DFT results

| formula | system | method | remark | E_vac − E_VBM [eV] |
|---|---|---|---|---|
| HfSn₂S₄Se₂ | two-dimensional (2D) nanosheet, +2.4% biaxial strain in its plane | WC | doubtful | 6.55 |
| ordered HfTe₀.₅Se₀.₅S | two-dimensional (2D) nanosheet, +1.5% biaxial strain in its plane | WC | - | 5.68 |
| GeBiSbTe₄ | two-dimensional (2D) nanosheet, +0.5% biaxial strain in its plane | DFT-LDA | doubtful | 5.50 |
| SnO | sheet, +2.4% biaxial strain in its plane | r2SCAN meta-GGA | - | 5.66 |
| SrPbPCl | two-dimensional (2D) nanosheet | DFT (PBEsol) | doubtful | 5.93 |
| Bi₂S₃ | two-dimensional (2D) nanosheet, +1% biaxial strain in its plane | DFT (PBEsol) | - | 5.94 |
| BiSbSe3 | sheet, +3% biaxial strain in its plane | DFT (PBE) | - | 5.72 |
| VS₂ | two-dimensional (2D) nanosheet, on the lattice of TaS2 | RPBE | - | 5.90 |
| Li₃AlGa₂S₆ | two-dimensional (2D) nanosheet | HSE06 hybrid DFT | - | 7.73 |
| ordered BiAsSe₀.₅TeS₁.₅ | two-dimensional (2D) nanosheet | RPBE | doubtful | 5.36 |
| BN | two-dimensional (2D) nanosheet | DFT (PBE) | - | 5.81 |
| WSSe | two-dimensional (2D) nanosheet, on the lattice of TiSSe | rSCAN | doubtful | 5.82 |
| MgBi₂Se₄ | two-dimensional (2D) nanosheet, on the lattice of MgIn2Se4 | DFT (PBEsol) | - | 4.94 |
| In₆TeSSe₄ | two-dimensional (2D) nanosheet | DFT (PBEsol) | doubtful | 5.64 |
| ordered VSe₁.₅Te₀.₅ | two-dimensional (2D) nanosheet, +2.4% biaxial strain in its plane | DFT (PBE) | doubtful | 5.20 |
| HgGeTe₂ | two-dimensional (2D) nanosheet, +2.4% biaxial strain in its plane | r2SCAN+D3(BJ) | doubtful | 5.30 |